First-principles data

CH3 on N(CH3)2/Mo(321) at a precoverage of 3.6 N(CH3)2/nm² (simulation cell of 1.11 nm² in the surface plane) was studied in optB88-vdW//rev-vdW-DF2 (remark: the same calculation in rev-vdW-DF2 missed its lab check on clean surfaces), where its adsorption energy (negative if bound) equals -2.21 eV and its change in adsorption energy from the clean surface (positive if weaker) equals 0.55 eV.